Computed values

Formula; Case; Theory; Remark; Result
a P vacancy near the interface of HfO2 on In-terminated InP(001); 2.0 Å into the InP from interface 2, the lower cation-terminated (001) face of InP against HfO2, at a site bonded to 4 In; hybrid DFT (HSE06); "one site in one model; includes a wider rearrangement of the stack; this method missed its lab check"; "(0/-1) charge transition level above the VBM of amorphous HfO2 2.72 eV; depth of the (0/-1) defect level below the conduction band edge of amorphous HfO2 2.84 eV"
substitutional tungsten (W_Hf) near the interface in an amorphous HfO2-on-SiO2 stack, both layers amorphous; 0.3 Å deep in the a-HfO2 layer measured from interface 2, bonded to 7 O; HISS; "one site in one model; a metastable level in HSE06; includes a wider rearrangement of the stack; not converged with the cell's size; the same calculation in HSE06 missed its lab check"; (0/-2) charge transition level above the VBM of amorphous HfO2 4.81 eV
interstitial H near the HfO2/Ga-terminated GaAs(001) interface; 0.7 Å into the amorphous HfO2 from interface 2, the lower cation-terminated (001) face of GaAs against HfO2, bonded to 1 O at charge +1, bonded to 1 O at charge -1; hybrid DFT (HSE06); "one site in one model; one charge is only metastable; the H stays a proton, with its electrons on the stack's own atoms; this method missed its lab check"; "(+1/-1) charge transition level above the VBM of amorphous HfO2 3.67 eV; depth of the (+1/-1) defect level below the conduction band edge of amorphous HfO2 1.89 eV"
near-interfacial H_i defect in the a-HfO2/single-layer WSe2 heterostructure; ML WSe2, d = 0.3 Å from interface 1, coordinated by 1 O for q = +1 and by 1 Hf for q = -1; HSE06+D3(BJ); "one site in one model; one charge is only metastable; this method missed its lab check"; "(0/-1) charge transition level above the VBM of amorphous HfO2 2.35 eV; depth of the (0/-1) defect level below the conduction band edge of amorphous HfO2 3.20 eV"